Computed values

According to GGA-PBEsol, hexagonal Mn3Ge (P63/mmc) (uniaxial strain ε = -0.75% along [0001]) has a net moment of 1.09 μB per atom. In experiments on unstrained Mn3Ge (D0_22, I4/mmm), the saturation moment per atom is 0.23 μB (298 K, composition Mn3.4Ge).
According to HSE06 hybrid DFT, WRu5Si4 (P4/mmm) has an energy of formation of -0.70 eV per atom.
At the vdW-DF2 level, SrCrO2 (P4/mmm) shows a net moment of 0.00 μB per atom.
According to BEEF-vdW, Co3Ga (Fm-3m) has an energy of formation of -0.09 eV per atom.
At the GGA-PBEsol level, Fe3Si2 (R-3m) ((0001) biaxial strain, ε = -0.75%) shows a volume of 12.0 Å³ per atom.
At the rVV10 level, C4H8N2O2Se (P-1) (+3% uniaxial deformation along [010], cell otherwise fixed) (remark: doubtful) shows a hole mass (harmonic mean over directions) of 3.799 m_e.
According to r2SCAN meta-GGA, Cd2FeHgTe4 (Pmm2) has a net moment of 0.00 μB per atom.
At the PET-OMat-S (machine-learned potential) level, MgAgZn2S4 (Ama2) (remark: without LO-TO splitting) shows a top optical phonon of 337 cm⁻¹.